First-principles data

When InBSb2 [R3m] (at 3 gigapascals) is calculated with r2SCAN, the volume is 25.0 Å³/atom.
When HfZn3 [I4/mmm] is calculated with MACE-MPA-0 (machine-learned potential), the volume is 16.5 Å³/atom.